We ran HSE06 on orthorhombic N4 Ra3 W1 (space group Pbca) and found that its calculated VBM–CBM gap is 2.6 eV.

We ran HSE06 on orthorhombic Ho3 O7 Sb1 (space group Cmcm) (remark: 4f levels left out) and found that its calculated VBM–CBM gap is 4.7 eV.